First-principles data

When the (100) facet of SrScAs [P4/nmm] (6.4 Å film) is calculated with DFT (PBEsol), the γ_surf is 0.86 J/m^2.